Simulation summary

Task: estimate the HSE06 result for a (11-20)-oriented surface of ordered PbS0.25Se0.5Te0.25 in R3m (10.8 Å film).
Answer: surface energy γ 0.3 J m⁻²

Q: What does LDA give for a (110)-oriented surface of Zr3Ni in Cmcm (12.3 Å film) (remark: doubtful: it includes the strain energy of another functional's geometry)?
A: The surface energy γ is 2.2 J m⁻².